DFT results

Crystal; Method; Shortest bond from adsorbate C to surface Rh [Å]; O-C bond length within the adsorbate [Å]; Longest C-C bond length within the adsorbate [Å]
cyclo[C(CCO)CCHCHCH](ads) on Rh(211); rev-vdW-DF2; 1.98; 1.22; 1.49